DFT results

| Compound | Symmetry | System | Functional | Calculated band gap [eV] |
|---|---|---|---|---|
| C6H14S5 | C2 | at 3 GPa | DSH | 6.10 |